Computed values

## YFe₂IrB₂ in R3̄m
DFT-r2SCAN results
calculated density: 9.41 g/cm^3
crystal binding energy relative to isolated atoms: 5.94 eV/atom
Fermi-level density of states: 0.347 per eV per atom

## In₃AsS₆ in C2/m
r2SCAN+rVV10 results
calculated density: 4.59 g/cm^3
formation energy with respect to competing phases: 22 meV atom⁻¹
crystal binding energy relative to isolated atoms: 3.55 eV/atom